Calculated properties

According to rev-vdW-DF2 with HSE06 band edges, molybdenum-site calcium (CaMo) in 3R-molybdenum disulphide (R3m, rhombohedral) (chemical potentials referenced to the elemental phases) (remark: not checked against measurements) has a defect formation enthalpy with the Fermi energy at midgap of 2.40 eV and a lowest-formation-energy charge state at midgap of -2 e. According to HSE, zinc-site rhodium (RhZn) in zinc telluride (ZnTe) (F-43m, cubic) (chemical potentials referenced to the elemental phases) (remark: a hybrid suits this metal reservoir poorly; not checked against measurements) has a defect formation enthalpy with the Fermi energy at midgap of 1.56 eV, a lowest-formation-energy charge state at midgap of -1 e, an E_form at the VBM (q = +1) of 1.49 eV, an E_form at the VBM (q = 0) of 1.58 eV and an E_form at the VBM (q = -1) of 2.72 eV. At the r2SCAN with HSE06 band edges level, a chromium interstitial (Crᵢ) in Al₇BN₈ (Cm, monoclinic) (atomically ordered alloy, each species in equilibrium with its pure elemental phase) (remark: a lower state may be missing; not checked against measurements) shows a defect formation enthalpy with the Fermi energy at midgap of 3.38 eV and a lowest-formation-energy charge state at midgap of 1 e. According to rev-vdW-DF2 with HSE06 band edges, molybdenum-site lithium (LiMo) in 2H-molybdenum diselenide (chemical potentials referenced to the elemental phases) (remark: not checked against measurements) has a defect formation enthalpy with the Fermi energy at midgap of 3.22 eV and a lowest-formation-energy charge state at midgap of -1 e. At the r2SCAN with HSE06 band edges level, beryllium-site strontium (SrBe) in α-beryllium oxide (chemical potentials referenced to the elemental phases) (remark: not converged with the cell's size; not checked against measurements) shows a defect formation enthalpy with the Fermi energy at midgap of 5.66 eV and a lowest-formation-energy charge state at midgap of 0.00 e. According to HSE, Pd on C's site in Si2CN4 (Aea2) (with the pure elements as reservoirs) (remark: a hybrid suits this metal reservoir poorly; not checked against measurements) has a defect formation enthalpy with the Fermi energy at midgap of 6.13 eV, a lowest-formation-energy charge state at midgap of -1 e, an E_form at the VBM (q = +2) of 4.36 eV, an E_form at the VBM (q = +1) of 5.01 eV, an E_form at the VBM (q = 0) of 6.17 eV and an E_form at the VBM (q = -1) of 9.02 eV. At the HSE level, indium-site copper (CuIn) in InAl₃As₄ (P-43m, cubic) (atomically ordered alloy, each species in equilibrium with its pure elemental phase) (remark: not checked against measurements) shows a defect formation enthalpy with the Fermi energy at midgap of 1.58 eV, a lowest-formation-energy charge state at midgap of -2 e, an E_form at the VBM (q = 0) of 2.29 eV, an E_form at the VBM (q = -1) of 2.75 eV and an E_form at the VBM (q = -2) of 3.73 eV. At the r2SCAN+rVV10 with HSE06 band edges level, germanium-site tantalum (TaGe) in Ge₄SeS₃ (P-1, triclinic) (chemically ordered alloy, 2i position with 3 sulfur neighbours averaging 2.44 Å away, growth most favourable to incorporation there, tantalum and germanium chemical potentials of -2.44 and 0 eV with respect to their elemental values) (remark: not checked against measurements) shows a defect formation enthalpy with the Fermi energy at midgap of 3.00 eV. At the HSE level, niobium-site erbium (ErNb) in ferroelectric lithium niobate (chemical potentials referenced to the elemental phases) (remark: a hybrid suits this metal reservoir poorly; the guest's 4f shell is frozen; not checked against measurements) shows a defect formation enthalpy with the Fermi energy at midgap of 1.24 eV, a lowest-formation-energy charge state at midgap of -2 e, an E_form at the VBM (q = 0) of 3.17 eV and an E_form at the VBM (q = -2) of 6.37 eV. At the r2SCAN with HSE06 band edges level, sulfur-site arsenic (AsS) in Zn₄SeS₃ (P-43m, cubic) (atomically ordered alloy, each species in equilibrium with its pure elemental phase) (remark: not checked against measurements) shows a defect formation enthalpy with the Fermi energy at midgap of 2.21 eV and a lowest-formation-energy charge state at midgap of -1 e. According to HSE, Ag on In's site in InAl3P4 (P-43m) (an ordered alloy, with the pure elements as reservoirs) (remark: not checked against measurements) has a defect formation enthalpy with the Fermi energy at midgap of 2.47 eV, a lowest-formation-energy charge state at midgap of -1 e, an E_form at the VBM (q = +1) of 2.74 eV, an E_form at the VBM (q = 0) of 2.94 eV, an E_form at the VBM (q = -1) of 3.67 eV and an E_form at the VBM (q = -2) of 4.89 eV. According to r2SCAN with HSE06 band edges, aluminum-site tin (SnAl) in Ga₇AlAs₈ (F-43m, cubic) (atomically ordered alloy, each species in equilibrium with its pure elemental phase) (remark: not checked against measurements) has a defect formation enthalpy with the Fermi energy at midgap of 1.34 eV and a lowest-formation-energy charge state at midgap of 1 e. According to HSE, interstitial Fe in Al4Sb3As (P-43m) (an ordered alloy, with the pure elements as reservoirs) (remark: a lower state may be missing; a hybrid suits this metal reservoir poorly; not checked against measurements) has a defect formation enthalpy with the Fermi energy at midgap of 1.15 eV, a lowest-formation-energy charge state at midgap of 1 e, an E_form at the VBM (q = +1) of 0.44 eV and an E_form at the VBM (q = 0) of 1.82 eV. At the HSE level, In on Mg's site in Mg3CdTe4 (P-43m) (an ordered alloy, with the pure elements as reservoirs) (remark: not checked against measurements) shows a defect formation enthalpy with the Fermi energy at midgap of 1.29 eV, a lowest-formation-energy charge state at midgap of 1 e, an E_form at the VBM (q = +1) of -0.08 eV, an E_form at the VBM (q = 0) of 2.17 eV and an E_form at the VBM (q = -1) of 4.45 eV. According to r2SCAN+rVV10 with HSE06 band edges, Ca on In's site in In3AlAs4 (P-43m) (an ordered alloy, with the pure elements as reservoirs) (remark: not checked against measurements) has a defect formation enthalpy with the Fermi energy at midgap of -0.26 eV and a lowest-formation-energy charge state at midgap of -1 e. According to HSE, Ru on Ga's site in GaAl3P4 (P-43m) (an ordered alloy, with the pure elements as reservoirs) (remark: a hybrid suits this metal reservoir poorly; not checked against measurements) has a defect formation enthalpy with the Fermi energy at midgap of 2.08 eV, a lowest-formation-energy charge state at midgap of 0.00 e, an E_form at the VBM (q = +1) of 1.07 eV, an E_form at the VBM (q = 0) of 2.08 eV, an E_form at the VBM (q = -1) of 3.79 eV and an E_form at the VBM (q = -2) of 5.96 eV. At the HSE level, a titanium interstitial (Tiᵢ) in 1T-hafnium disulfide (P-3m1, trigonal) (chemical potentials referenced to the elemental phases) (remark: a lower state may be missing; a hybrid suits this metal reservoir poorly; not checked against measurements) shows a defect formation enthalpy with the Fermi energy at midgap of -2.65 eV, a lowest-formation-energy charge state at midgap of 3 e, an E_form at the VBM (q = +3) of -5.45 eV, an E_form at the VBM (q = +2) of -4.51 eV and an E_form at the VBM (q = +1) of -2.83 eV. According to HSE, bismuth-site calcium (CaBi) in alpha-bismuth telluride (chemical potentials referenced to the elemental phases) (remark: not checked against measurements) has a defect formation enthalpy with the Fermi energy at midgap of -2.76 eV, a lowest-formation-energy charge state at midgap of -1 e and an E_form at the VBM (q = -1) of -2.33 eV. At the HSE level, P on O's site in MgZnO2 (Pmc21) (an ordered alloy, on the 2a site with 2 Mg + 2 Zn neighbours at a mean 1.98 Å, with the pure elements as reservoirs) (remark: not checked against measurements) shows a defect formation enthalpy with the Fermi energy at midgap of 6.13 eV, a lowest-formation-energy charge state at midgap of 1 e, an E_form at the VBM (q = +5) of -3.28 eV, an E_form at the VBM (q = +3) of 0.44 eV, an E_form at the VBM (q = +1) of 4.20 eV and an E_form at the VBM (q = 0) of 6.31 eV. According to HSE, interstitial Ta in Al2SbAs (P-4m2) (an ordered alloy, with the pure elements as reservoirs) (remark: a lower state may be missing; a hybrid suits this metal reservoir poorly; not checked against measurements) has a defect formation enthalpy with the Fermi energy at midgap of 2.81 eV, a lowest-formation-energy charge state at midgap of 2 e, an E_form at the VBM (q = +2) of 1.47 eV, an E_form at the VBM (q = +1) of 2.22 eV and an E_form at the VBM (q = 0) of 3.40 eV. According to rev-vdW-DF2 with HSE06 band edges, a Ce-for-Ge substitution in ordered Ge0.25Si0.75 (P-4m2) (chemically ordered alloy, elemental reservoirs (Δμi = 0 for all species)) (remark: not converged with the cell's size; not checked against measurements) has a defect formation enthalpy with the Fermi energy at midgap of 2.60 eV and a lowest-formation-energy charge state at midgap of 0.00 e. According to rev-vdW-DF2 with HSE06 band edges, cadmium-site rhodium (RhCd) in zinc-blende cadmium telluride (F-43m, cubic) (chemical potentials referenced to the elemental phases) (remark: not checked against measurements) has a defect formation enthalpy with the Fermi energy at midgap of 2.15 eV and a lowest-formation-energy charge state at midgap of 0.00 e. At the rev-vdW-DF2 with HSE06 band edges level, Ag on Dy's site in Dy2O3 (Ia-3) (on the 8a site with 6 O neighbours at a mean 2.28 Å, with the pure elements as reservoirs) (remark: the guest's 4f shell is frozen; not checked against measurements) shows a defect formation enthalpy with the Fermi energy at midgap of 9.09 eV and a lowest-formation-energy charge state at midgap of -2 e. At the r2SCAN with HSE06 band edges level, vanadium (V, which isn't a vacancy) on Al's site in CuAu-ordered GaAlAs2 (P-4m2) (an ordered alloy, with the pure elements as reservoirs) (remark: not checked against measurements) shows a defect formation enthalpy with the Fermi energy at midgap of 1.12 eV and a lowest-formation-energy charge state at midgap of 0.00 e.